orthorhombic Lu3CAs (space group #63) by DFT-HSE06 → calculated E_g 0.00 eV
Ag10AlCd (space group C2/m), -2.25% biaxial strain in the (010) plane, other dimensions held by DFT-PBEsol → mean density of states in a window of roughly ±0.4 eV centred on E_F 0.270 states/eV per atom, strain energy 14.85 meV/atom, avg. in-plane stress (+ = tension) -6.704 GPa
B2 ZrCu, +4.5% [111] uniaxial strain by DFT-PBEsol (remark: without LO-TO splitting) → highest optical phonon frequency at Γ 170 1/cm
rhombohedral Pb2GeBr6 (space group #166) by rev-vdW-DF2 → average volume per atom 33.8 Å3/atom